Relaxed structures from a DFT study of interstitial O near the interface of amorphous ZrO2 on amorphous Al2O3

They can include metastable forms and reference structures, such as a clean host or a free molecule. Learned potentials proposed many of the starting structures, and made any amorphous part.

A periodic cell (Al52O159Zr40), relaxed in r2SCAN:
251
Lattice="11 0 0 0 11 0 0 0 23.5601" pbc="T T T"
O 0.705 4.509 0.135
Al 3.286 7.133 0.064
Zr 0.023 6.556 0.157
Zr 4.616 2.256 0.425
Zr 1.109 9.461 0.382
O 9.604 3.096 0.513
O 3.725 5.402 0.532
O 7.103 7.248 0.519
O 2.304 0.148 0.573
Zr 8.119 1.798 0.828
Zr 4.479 9.982 1.031
O 10.105 8.283 1.054
Zr 8.048 8.912 1.066
O 1.679 7.541 1.246
O 4.381 7.764 1.398
O 8.597 10.943 1.424
O 7.434 4.963 1.599
O 0.843 1.936 1.663
O 6.313 9.814 1.744
Zr 5.336 5.778 1.878
O 4.341 1.07 1.991
O 4.991 3.666 2.003
O 10.218 5.858 2.111
Zr 10.998 3.803 2.163
O 0.775 9.777 2.399
O 6.952 1.617 2.591
O 3.339 9.866 2.695
Zr 2.077 0.588 2.766
O 1.608 4.308 3.081
Zr 10.634 8.019 3.071
O 8.494 8.929 3.119
Zr 2.95 7.915 3.207
Zr 8.269 5.314 3.413
O 3.919 6.127 3.354
O 6.632 6.676 3.379
Zr 7.404 10.776 3.436
Zr 5.165 2.387 3.596
O 9.484 3.577 3.575
O 1.245 7.02 3.886
O 3.266 1.619 4.102
O 9.05 0.699 4.229
O 6.934 3.907 4.236
O 9.371 6.93 4.401
O 6.055 9.553 4.442
O 0.972 0.716 4.476
Zr 2.64 5.01 4.62
O 4.393 3.921 4.697
Zr 7.443 7.927 4.874
Zr 8.348 2.486 5.039
O 10.904 8.933 4.974
O 6.469 1.427 5.143
O 3.404 8.375 5.103
Zr 10.398 10.803 5.54
O 1.805 3.4 5.655
O 7.501 5.961 5.733
O 8.476 9.603 5.678
Zr 2.323 1.4 5.979
Zr 5.792 4.756 6.011
Zr 10.854 7.138 6.104
Zr 4.746 9.424 6.102
O 4.134 0.393 6.209
O 1.561 5.924 6.183
O 10.035 1.95 6.292
O 10.155 5.163 6.309
O 4.128 5.91 6.458
O 6.469 8.276 6.645
O 7.708 3.427 6.735
O 1.282 10.848 6.792
O 4.834 3.234 7.19
Zr 0.711 4.113 7.22
Zr 5.741 1.385 7.378
O 1.067 8.074 7.477
O 7.772 0.773 7.627
Zr 8.464 5.23 7.575
Zr 7.781 9.654 7.59
O 9.903 10.437 7.592
Zr 2.839 6.883 7.717
O 9.357 7.312 7.699
O 1.536 2.314 7.916
O 3.72 8.732 7.915
O 5.793 10.341 7.85
O 6.401 5.252 8.009
Zr 9.52 1.607 8.262
O 9.979 3.736 8.443
Zr 0.713 9.859 8.462
O 1.534 5.415 8.562
O 3.917 0.952 8.77
Zr 5.08 4.142 9.059
O 6.154 2.335 9.198
O 10.965 0.725 9.534
O 4.105 6.008 9.469
O 8.369 9.27 9.526
Zr 4.279 10.006 9.475
O 8.582 5.593 9.616
Zr 2.282 1.749 9.75
O 3.193 3.617 9.807
O 2.167 10.401 9.826
Zr 9.445 7.457 9.969
O 5.785 8.446 9.991
O 8.912 2.184 10.14
O 0.037 8.705 10.073
O 2.285 7.41 10.221
Zr 2.152 5.354 10.512
O 5.861 10.902 10.504
Zr 9.627 4.056 10.631
O 0.795 3.768 10.652
Zr 5.774 1.785 11.128
O 5.594 3.887 11.074
O 10.625 6.103 11.123
Zr 4.591 7.264 11.086
Zr 7.207 9.571 11.184
O 3.829 1.504 11.407
O 3.698 9.107 11.407
Zr 10.169 0.845 11.472
Zr 1.596 8.954 11.545
O 1.358 1.462 11.71
O 8.475 7.951 11.751
O 8.153 0.41 11.939
O 6.27 6.304 12.023
O 8.287 4.359 12.177
O 3.279 5.982 12.213
O 10.226 2.696 12.296
Al 0.928 3.171 12.349
Al 6.553 4.595 12.307
O 10.978 10.135 12.3
O 6.143 8.464 12.711
Al 2.808 1.239 12.866
Al 10.816 6.285 12.883
O 6.491 2.214 13.01
O 1.162 7.477 13.028
Al 7.518 7.132 13.063
O 0.739 4.792 13.197
O 6.571 9.759 13.24
O 2.147 10.511 13.383
O 2.284 2.913 13.514
Al 8.123 1.374 13.56
O 9.145 6.253 13.673
Al 2.781 6.653 13.811
O 4.272 0.693 13.87
O 9.802 0.726 13.895
O 6.687 4.696 14.088
Al 0.352 10.704 14.052
Al 8.473 4.557 14.169
O 3.542 8.257 14.199
Al 3.575 10.068 14.447
Al 5.623 1.612 14.46
O 8.68 2.838 14.501
O 4.462 5.956 14.641
O 7.049 0.593 14.845
Al 1.565 4.099 14.816
O 6.869 7.452 14.836
Al 6.84 9.841 15.032
O 0.873 1.236 15.055
Al 10.253 2.142 15.098
O 2.012 5.838 15.244
Al 4.935 7.617 15.19
Al 5.441 4.697 15.327
O 10.867 9.681 15.411
O 10.855 3.87 15.468
O 5.18 9.531 15.545
O 5.213 2.916 15.579
O 8.273 9.251 15.843
O 8.456 5.251 15.981
O 3.034 10.803 15.969
Al 8.245 7.367 16.076
Al 2.192 1.356 16.223
O 2.396 3.207 16.166
O 10.016 7.119 16.36
O 9.695 1.264 16.54
Al 10.264 5.211 16.603
Al 9.393 10.469 16.55
Al 0.097 8.484 16.686
O 4.365 7.383 16.859
Al 2.281 6.263 16.988
O 5.883 4.942 17.077
Al 4.343 10.332 17.187
Al 5.507 2.456 17.331
O 1.659 7.934 17.339
O 5.277 0.786 17.369
O 7.256 2.876 17.531
Al 7.668 4.679 17.506
O 0.732 5.524 17.531
O 7.379 7.22 17.658
O 8.044 0.004 17.813
Al 8.524 1.688 17.756
O 10.38 9.713 17.827
O 2.476 1.561 17.936
Al 2.534 3.402 17.961
Al 5.636 7.673 18.016
O 9.593 4.386 18.103
O 3.206 5.196 18.072
O 5.562 9.4 18.232
O 2.984 10.088 18.403
O 4.41 3.188 18.591
Al 4.917 5.015 18.641
Al 2.147 8.669 18.882
Al 6.942 10.245 18.921
O 1.16 3.562 19.131
Al 0.148 5.068 19.21
O 7.623 5.142 19.243
O 9.122 2.086 19.335
O 5.335 6.618 19.368
Al 10.698 10.39 19.438
Al 2.674 0.523 19.452
Al 8.021 6.972 19.453
O 9.755 6.855 19.641
O 0.85 0.652 19.747
O 7.696 8.85 19.715
Al 8.813 3.863 19.784
O 0.695 8.999 19.852
O 1.139 6.255 20.148
O 3.066 7.926 20.158
O 6.698 0.445 20.272
Al 0.984 2.328 20.39
O 5.343 4.457 20.45
O 2.738 2.017 20.471
Al 3.974 3.227 20.568
Al 0.018 7.557 20.598
O 9.443 10.807 20.576
Al 8.254 1.305 20.726
O 10.259 4.26 20.738
O 3.74 10.648 20.761
Al 2.699 6.316 20.997
O 7.834 3.073 21.072
Al 5.718 6.097 21.187
O 7.277 6.957 21.18
O 2.975 4.532 21.333
Al 5.267 0.301 21.441
Al 7.247 8.692 21.419
Al 3.96 8.892 21.382
O 5.061 2.236 21.583
O 5.662 9.373 21.693
Al 6.365 3.477 21.855
O 4.319 6.96 21.94
O 0.417 2.411 22.093
O 0.047 8.066 22.3
Al 9.504 10.641 22.329
O 8.433 1.019 22.495
Al 10.32 3.856 22.55
O 6.357 5.083 22.61
O 1.937 6.351 22.641
O 8.396 9.297 22.602
O 9.391 5.499 22.944
O 3.099 8.931 23.032
Al 2.467 4.546 23.101
O 0.04 10.96 23.081
O 5.087 0.363 23.22
O 2.735 2.773 23.427
Al 1.245 1.53 23.489
O 6.562 2.711 23.509
Al 7.731 5.699 23.536

A periodic cell (Al52O159Zr40, charge +2), relaxed in r2SCAN:
251
Lattice="11 0 0 0 11 0 0 0 23.5601" pbc="T T T"
O 0.718 4.498 0.119
Zr 0.026 6.526 0.204
Zr 1.137 9.456 0.292
Zr 4.623 2.223 0.425
O 2.334 0.124 0.518
O 9.606 3.079 0.525
O 3.874 5.346 0.498
O 6.935 7.155 0.547
Zr 8.11 1.774 0.789
O 9.851 8.132 1.014
Zr 7.909 8.852 1.007
Zr 4.418 9.983 1.057
O 8.518 10.892 1.385
O 1.36 7.646 1.462
O 4.304 7.727 1.46
O 0.85 1.901 1.632
O 7.458 4.924 1.575
O 6.225 9.767 1.792
Zr 5.419 5.728 1.904
O 4.303 1.006 1.996
O 5.008 3.605 2.044
Zr 0.003 3.754 2.147
O 10.197 5.722 2.093
O 0.583 9.963 2.25
O 6.946 1.58 2.571
Zr 2.03 0.576 2.749
O 3.204 9.792 2.736
Zr 10.639 8.207 2.915
O 1.681 4.288 2.978
O 8.465 8.954 3.092
Zr 8.379 5.335 3.344
Zr 2.98 7.847 3.289
O 3.958 6.075 3.388
O 6.694 6.661 3.374
Zr 7.437 10.752 3.397
Zr 5.191 2.281 3.586
O 9.558 3.578 3.629
O 1.187 7.102 3.936
O 3.277 1.567 4.108
O 7.019 3.922 4.206
O 9.048 0.713 4.251
O 9.438 6.987 4.32
O 0.988 0.719 4.495
Zr 2.751 4.8 4.539
O 6.061 9.572 4.464
O 4.479 3.792 4.733
O 10.947 9.057 4.846
Zr 7.491 7.927 4.865
Zr 8.379 2.514 5.052
O 6.496 1.479 5.197
O 3.433 8.234 5.282
Zr 10.405 10.835 5.534
O 1.743 3.313 5.594
O 7.57 6 5.728
O 8.517 9.585 5.715
Zr 0.099 7.144 5.754
Zr 2.378 1.373 5.983
Zr 5.936 4.683 5.954
O 1.68 5.813 6.02
Zr 4.83 9.438 6.139
O 4.225 0.403 6.261
O 10.092 2.038 6.314
O 10.202 5.385 6.402
O 4.244 5.822 6.371
O 6.483 8.277 6.645
O 7.736 3.512 6.73
O 1.397 10.817 6.817
Zr 0.665 4.097 7.123
O 4.927 3.225 7.202
O 1.06 8.036 7.334
Zr 5.836 1.383 7.406
Zr 2.972 6.903 7.401
Zr 8.475 5.357 7.598
O 9.995 10.445 7.576
O 7.849 0.779 7.654
Zr 7.9 9.529 7.65
O 1.55 2.352 7.913
O 9.004 7.54 7.895
O 5.872 10.325 7.925
O 6.417 5.328 7.989
O 3.737 8.716 7.997
Zr 9.58 1.615 8.275
O 9.98 3.792 8.443
O 1.528 5.519 8.437
Zr 0.768 9.81 8.418
O 3.966 0.975 8.831
Zr 5.134 4.194 8.998
O 6.189 2.418 9.277
O 4.018 6.119 9.35
O 0.049 0.731 9.535
Zr 4.356 10.08 9.492
O 8.54 5.63 9.639
O 8.612 9.528 9.646
Zr 2.205 1.693 9.748
O 3.244 3.588 9.667
O 2.197 10.416 9.859
Zr 9.475 7.496 9.962
O 5.994 8.517 10.041
O 0.291 8.548 10.067
O 8.985 2.179 10.16
Zr 2.109 5.141 10.251
O 0.833 3.65 10.592
Zr 9.54 4.114 10.648
O 5.82 10.964 10.737
O 2.164 7.117 10.949
Zr 4.772 7.283 10.901
O 5.471 4.103 11.121
O 10.564 6.015 11.13
Zr 5.619 1.909 11.165
Zr 7.386 9.745 11.229
O 3.757 9.009 11.276
O 3.683 1.624 11.411
Zr 10.195 0.964 11.491
O 8.466 7.901 11.622
Zr 1.558 9.11 11.642
O 1.275 1.467 11.773
O 8.211 0.463 12.001
O 2.996 6.402 11.972
O 8.157 4.423 12.191
O 6.208 6.549 12.189
O 10.208 2.878 12.32
O 10.928 10.158 12.285
Al 0.923 3.251 12.389
Al 6.45 4.785 12.367
Al 2.741 1.266 12.9
Al 10.754 6.306 12.877
O 6.454 2.173 13.012
Al 7.574 7.367 13.111
O 0.934 7.64 13.141
O 0.921 4.939 13.153
O 6.983 9.116 13.152
O 2.116 10.515 13.394
Al 8.136 1.399 13.588
O 2.23 2.893 13.55
O 9.086 6.306 13.685
O 4.268 0.648 13.758
O 9.874 0.838 13.837
Al 2.427 6.852 13.832
O 6.555 4.649 14.145
O 4.142 6.051 14.097
O 3.444 8.31 14.136
Al 0.317 10.722 14.088
Al 8.373 4.574 14.182
Al 5.647 1.449 14.429
Al 3.603 10.088 14.448
O 8.655 2.86 14.531
O 7.071 0.431 14.727
O 3.915 4.726 14.689
Al 1.751 4.183 14.841
Al 6.885 9.658 14.835
O 6.746 7.32 14.86
O 0.895 1.195 15.108
Al 10.293 2.189 15.11
Al 4.878 7.6 15.065
O 1.873 5.997 15.315
O 10.937 3.9 15.414
O 5.191 9.482 15.361
O 10.819 9.658 15.399
Al 5.445 4.308 15.45
O 5.308 2.551 15.757
O 8.242 9.14 15.831
O 8.441 5.212 15.964
Al 8.224 7.263 16.047
O 3.17 10.889 15.983
O 2.408 3.197 16.217
Al 2.195 1.372 16.262
O 10.006 7.071 16.354
O 9.683 1.232 16.491
Al 10.297 5.192 16.595
Al 9.322 10.416 16.553
O 4.34 7.145 16.675
Al 0.067 8.45 16.683
Al 2.278 6.267 17.044
O 5.863 4.822 17.099
Al 4.286 10.299 17.284
O 1.645 7.94 17.372
Al 5.572 2.264 17.539
Al 7.671 4.69 17.545
O 0.718 5.528 17.598
O 7.366 7.056 17.618
O 7.28 2.833 17.655
O 8.022 0.002 17.773
O 5.392 0.579 17.819
Al 8.59 1.666 17.77
O 10.348 9.678 17.819
Al 5.606 7.489 17.876
O 2.485 1.532 17.971
Al 2.517 3.378 18.008
O 9.56 4.365 18.088
O 3.179 5.15 18.125
O 5.47 9.2 18.076
O 2.915 10.071 18.432
O 4.391 3.104 18.627
Al 4.886 4.913 18.663
Al 6.731 10.309 18.754
Al 2.082 8.656 18.928
O 1.118 3.537 19.143
Al 0.117 5.054 19.251
O 7.611 5.122 19.296
O 5.3 6.545 19.302
O 9.211 2.016 19.355
Al 7.999 6.991 19.419
Al 10.645 10.356 19.431
Al 2.623 0.509 19.495
O 7.576 8.882 19.559
O 0.801 0.62 19.745
O 9.727 6.873 19.652
Al 8.783 3.803 19.777
O 0.644 8.981 19.89
O 3.017 7.897 20.186
O 6.669 0.389 20.279
O 1.074 6.215 20.274
Al 0.898 2.299 20.386
O 2.664 2 20.515
O 5.284 4.411 20.455
Al 3.904 3.199 20.631
Al 10.967 7.549 20.65
O 9.4 10.72 20.59
Al 8.24 1.224 20.693
O 10.212 4.22 20.744
O 3.701 10.637 20.776
O 7.759 2.969 20.982
Al 2.666 6.298 21.043
Al 5.771 6.066 21.103
O 7.261 7.026 21.127
Al 7.215 8.772 21.276
O 2.932 4.528 21.382
Al 3.95 8.887 21.356
Al 5.25 0.275 21.452
O 5.008 2.204 21.621
O 5.628 9.373 21.672
Al 6.345 3.435 21.816
O 4.377 6.929 21.887
O 0.393 2.392 22.105
Al 9.475 10.596 22.344
O 0.087 8.075 22.355
O 8.442 1.007 22.481
O 6.447 5.054 22.499
Al 10.321 3.846 22.553
O 8.312 9.278 22.575
O 2.026 6.394 22.78
O 9.399 5.499 22.941
O 3.148 8.875 23.05
O 0.035 10.934 23.05
O 5.106 0.326 23.244
Al 2.495 4.537 23.154
Al 1.257 1.513 23.457
O 6.556 2.708 23.496
O 2.745 2.761 23.453
Al 7.731 5.682 23.507
Al 3.543 7.072 23.52

A periodic cell (Al52O159Zr40), relaxed in r2SCAN:
251
Lattice="11 0 0 0 11 0 0 0 23.5601" pbc="T T T"
O 0.702 4.5 0.14
Al 3.286 7.121 0.066
Zr 0.019 6.549 0.165
Zr 4.624 2.255 0.427
Zr 1.108 9.451 0.374
O 9.6 3.09 0.517
O 3.732 5.396 0.536
O 2.306 0.138 0.567
O 7.063 7.212 0.557
Zr 8.123 1.777 0.821
O 10.077 8.28 1.043
Zr 8.012 8.898 1.045
Zr 4.47 9.974 1.03
O 1.66 7.535 1.265
O 4.367 7.763 1.403
O 8.586 10.921 1.422
O 7.432 4.95 1.605
O 0.844 1.933 1.659
O 6.299 9.806 1.752
Zr 5.345 5.792 1.879
O 4.328 1.07 1.992
O 4.997 3.667 2.005
O 10.208 5.856 2.113
Zr 10.992 3.796 2.162
O 0.763 9.784 2.392
O 6.947 1.603 2.587
O 3.329 9.863 2.7
Zr 2.082 0.59 2.757
O 1.608 4.322 3.063
Zr 10.613 8.045 3.051
O 8.478 8.918 3.106
Zr 2.939 7.924 3.229
Zr 8.272 5.321 3.407
O 3.914 6.143 3.363
O 6.624 6.681 3.385
Zr 7.413 10.765 3.446
Zr 5.174 2.383 3.591
O 9.48 3.587 3.576
O 1.22 7.05 3.91
O 3.284 1.602 4.108
O 9.06 0.734 4.196
O 6.927 3.915 4.232
O 9.361 6.945 4.397
O 6.032 9.553 4.445
O 0.971 0.746 4.456
Zr 2.642 5.007 4.608
O 4.385 3.913 4.703
Zr 7.431 7.937 4.872
Zr 8.332 2.497 5.032
O 10.875 8.961 4.956
O 6.47 1.43 5.148
O 3.399 8.401 5.134
Zr 10.398 10.835 5.508
O 1.785 3.403 5.628
O 8.442 9.673 5.628
O 7.482 5.976 5.728
Zr 2.332 1.421 5.966
Zr 5.775 4.771 6.005
Zr 10.868 7.139 6.051
Zr 4.745 9.45 6.129
O 1.56 5.922 6.161
O 4.147 0.422 6.262
O 10.027 1.978 6.282
O 10.142 5.164 6.279
O 4.12 5.928 6.451
O 7.678 3.442 6.732
O 6.476 8.316 6.659
O 1.296 10.867 6.759
O 4.821 3.258 7.207
Zr 0.692 4.121 7.189
Zr 5.738 1.426 7.424
O 1.059 8.105 7.432
Zr 8.451 5.238 7.547
O 7.77 0.816 7.641
O 9.344 7.319 7.644
Zr 7.793 9.705 7.564
O 9.913 10.467 7.561
Zr 2.824 6.927 7.706
O 1.547 2.334 7.899
O 5.807 10.371 7.919
O 6.385 5.283 8.001
O 3.735 8.766 7.954
Zr 9.532 1.63 8.254
O 9.969 3.745 8.433
Zr 0.734 9.89 8.428
O 1.477 5.454 8.525
O 3.946 1.007 8.836
Zr 5.057 4.199 9.058
O 6.145 2.409 9.251
O 4.076 6.06 9.411
O 10.987 0.758 9.512
O 8.386 9.302 9.476
Zr 4.305 10.068 9.524
O 8.566 5.594 9.582
Zr 2.242 1.805 9.761
O 3.159 3.679 9.792
O 2.174 10.44 9.823
Zr 9.456 7.46 9.875
O 0.021 8.757 10.025
O 8.911 2.184 10.143
O 2.242 7.463 10.131
O 5.799 8.518 10.144
Zr 2.033 5.385 10.475
O 0.762 3.73 10.624
Zr 9.574 4.064 10.626
O 5.835 10.968 10.676
Zr 4.497 7.264 11.033
O 5.559 4.042 11.121
O 10.655 6.094 11.069
Zr 5.67 1.894 11.168
Zr 7.294 9.635 11.177
O 3.735 1.613 11.421
O 3.669 9.107 11.421
Zr 10.201 0.879 11.467
Zr 1.556 8.996 11.486
O 8.457 7.852 11.574
O 1.303 1.472 11.724
O 8.231 0.353 11.957
O 3.132 6.069 12.118
O 8.213 4.462 12.191
O 6.171 6.553 12.201
O 10.176 2.766 12.293
Al 6.483 4.818 12.347
O 10.974 10.142 12.279
Al 0.887 3.209 12.366
Al 10.764 6.311 12.847
Al 2.758 1.243 12.881
O 6.518 2.117 13.012
O 1.063 7.554 12.991
O 0.781 4.863 13.149
Al 7.564 7.344 13.084
O 6.978 9.089 13.144
O 2.134 10.527 13.41
O 2.207 2.876 13.539
Al 8.169 1.336 13.556
O 9.109 6.332 13.685
Al 2.591 6.757 13.729
O 4.307 0.63 13.753
O 9.879 0.771 13.857
O 6.612 4.623 14.127
O 3.524 8.275 14.137
Al 0.357 10.683 14.065
Al 8.421 4.548 14.153
O 4.286 6.045 14.298
Al 5.694 1.412 14.427
Al 3.608 10.069 14.417
O 8.679 2.823 14.509
O 7.107 0.382 14.725
Al 1.712 4.152 14.822
O 3.973 4.705 14.808
Al 6.907 9.607 14.839
O 6.775 7.345 14.894
O 0.892 1.168 15.125
Al 10.298 2.144 15.106
Al 4.904 7.591 15.142
O 1.907 5.971 15.236
O 10.929 3.862 15.428
O 5.216 9.484 15.432
O 10.854 9.62 15.384
Al 5.531 4.285 15.45
O 5.376 2.527 15.757
O 8.275 9.133 15.847
O 8.468 5.192 15.965
O 3.197 10.88 15.964
Al 8.245 7.261 16.064
Al 2.216 1.351 16.248
O 2.406 3.176 16.198
O 10.024 7.053 16.373
O 9.696 1.219 16.511
Al 10.32 5.176 16.58
Al 9.348 10.407 16.553
Al 0.093 8.433 16.674
O 4.323 7.187 16.761
Al 2.339 6.251 16.983
O 5.912 4.823 17.105
Al 4.343 10.271 17.236
O 1.663 7.909 17.35
Al 5.607 2.248 17.537
Al 7.711 4.677 17.55
O 0.779 5.479 17.539
O 7.377 7.069 17.64
O 7.314 2.824 17.662
O 5.425 0.567 17.815
Al 8.612 1.65 17.794
O 10.384 9.672 17.81
O 8.059 10.983 17.811
Al 5.62 7.501 17.93
O 2.54 1.527 17.956
Al 2.549 3.37 17.98
O 9.61 4.374 18.101
O 3.224 5.128 18.098
O 5.504 9.206 18.12
O 2.953 10.055 18.391
O 4.442 3.099 18.637
Al 4.929 4.909 18.667
Al 6.759 10.304 18.791
Al 2.124 8.637 18.894
O 1.16 3.508 19.135
Al 0.176 5.022 19.203
O 7.644 5.115 19.293
O 5.317 6.535 19.337
O 9.22 2.038 19.375
Al 7.994 6.986 19.449
Al 10.683 10.348 19.425
Al 2.673 0.487 19.466
O 7.578 8.876 19.619
O 0.844 0.612 19.725
O 9.718 6.908 19.657
Al 8.823 3.825 19.799
O 0.691 8.978 19.867
O 1.118 6.233 20.159
O 3.062 7.896 20.155
O 6.695 0.403 20.298
Al 0.956 2.277 20.391
O 2.713 1.975 20.507
O 5.327 4.415 20.476
Al 3.946 3.187 20.613
Al 0 7.542 20.61
O 9.443 10.744 20.584
Al 8.263 1.244 20.721
O 10.261 4.253 20.746
O 3.745 10.616 20.748
O 7.816 3.008 21.038
Al 2.689 6.293 20.998
Al 5.724 6.08 21.174
O 7.245 6.997 21.161
O 2.955 4.511 21.344
Al 7.223 8.744 21.338
Al 3.956 8.861 21.383
Al 5.265 0.275 21.456
O 5.048 2.209 21.61
O 5.638 9.365 21.73
Al 6.369 3.451 21.842
O 4.317 6.937 21.934
O 0.408 2.392 22.098
O 0.052 8.062 22.313
Al 9.505 10.6 22.335
O 8.453 0.995 22.497
Al 10.324 3.845 22.554
O 6.393 5.066 22.581
O 1.935 6.342 22.65
O 8.363 9.276 22.585
O 9.39 5.495 22.948
O 3.089 8.913 23.03
Al 2.465 4.537 23.114
O 0.039 10.944 23.083
O 5.087 0.356 23.235
O 2.737 2.766 23.435
Al 1.247 1.52 23.487
O 6.573 2.701 23.506
Al 7.731 5.686 23.543
